Computed values

1. Zr₃TiO [#221]: MACE-MPA-0 (machine-learned potential) lowest zone-centre optic mode frequency (negative when imaginary) 106.6 cm-1